Simulation summary

According to r2SCAN on HSE06 geometries, Fe on Si's site in diamond cubic Si [Fd-3m] (charge +1, spin 3/2, about Cs symmetry, nucleus: Si with 4 Si at 2.36 to 2.37 Å, 5.98 Å from the atom with the most spin, mean of 2 alike) (remark: not fully relaxed; another electronic state than HSE06's; may be spin-contaminated; sensitive to the k-mesh; the isotropic part lacks core polarization) has an isotropic ²⁹Si hyperfine coupling a of -0.95 MHz and an axial ²⁹Si hyperfine coupling b (A∥ = a + 2b) of 0.29 MHz. At the HSE level, the (V<sub>N</sub>–P<sub>Si</sub>) defect complex in beta-silicon nitride (charge +1, spin 1/2, on the N site with 3 Si at a mean 1.74 Å, about C1 symmetry, nucleus: Si with 4 N at 1.73 Å, 5.89 Å from the atom with the most spin) (remark: this charge is never the stable one; the isotropic part lacks core polarization) shows an isotropic ²⁹Si hyperfine coupling a of -16.2 MHz and an axial ²⁹Si hyperfine coupling b (A∥ = a + 2b) of -1.57 MHz. According to PBEsol on HSE06 geometries, the (H<sub>i</sub>–Cl<sub>C</sub>) defect complex in 4H-silicon carbide (4H polytype, charge +1, spin 1/2, on the quasi-cubic site of C, about C1 symmetry, nucleus: Si with 3 C at 1.83 Å, 1 Cl at 2.51 Å and 2 Si at 2.61 to 2.62 Å, with the most spin) (remark: the isotropic part lacks core polarization) has an isotropic ²⁹Si hyperfine coupling a of -101 MHz and an axial ²⁹Si hyperfine coupling b (A∥ = a + 2b) of -41.2 MHz. At the r2SCAN on HSE06 geometries level, Os<sub>Si</sub> in alpha-quartz silica (charge +1, spin 1/2, about C2 symmetry, nucleus: Si with 4 O at 1.60 to 1.62 Å, 5.56 Å from the atom with the most spin, mean of 2 alike) (remark: the isotropic part lacks core polarization) shows an isotropic ²⁹Si hyperfine coupling a of -0.37 MHz and an axial ²⁹Si hyperfine coupling b (A∥ = a + 2b) of -0.12 MHz. At the PBEsol on HSE06 geometries level, a vacancy of Si next to interstitial H in zinc-blende SiGe [F-43m] (an ordered alloy, charge -1, spin 1, about C3v symmetry, nucleus: Si with 4 Ge at 2.40 to 2.43 Å, 2.43 Å from the atom with the most spin, mean of 6 alike) (remark: the isotropic part lacks core polarization) shows an isotropic ²⁹Si hyperfine coupling a of -11.7 MHz and an axial ²⁹Si hyperfine coupling b (A∥ = a + 2b) of -2.72 MHz.